First-principles data

Calculations on Ti5Ir (P4/mmm) with DFT-PBEsol yield a resistivity ρ at 300 K of 67 μΩ cm.